DFT results

| formula | case | functional | remark | E$_{vac}$ − E$_{CBM}$ [eV] |
|---|---|---|---|---|
| HfSe$_2$ (hafnium diselenide) | ultrathin sheet | HSE06@PBE | - | 4.59 |
| BiSbS$_3$ | ultrathin sheet | HSE06@PBE | - | 4.69 |
| CdZnCl$_4$ | ultrathin sheet | DFT-PBE | - | 3.91 |
| WSe$_2$ (tungsten diselenide) | ultrathin sheet, in the WS$_2$ lattice | HSE06@PBE | - | 3.18 |
| TiSnS$_4$ | ultrathin sheet, both in-plane lattice constants changed by +4.8% | HSEsol | - | 6.32 |
| WMoS$_4$ | ultrathin sheet, both in-plane lattice constants changed by +1.5% | DFT-PBE | - | 4.38 |
| CrPCl | ultrathin sheet, uniaxial ΔL/L$_0$ = +2% along the in-plane direction orthogonal to a shortest lattice vector | WC | doubtful | 5.39 |
| CdPb$_3$O$_4$ | ultrathin sheet | HSE06@PBE | doubtful | 2.14 |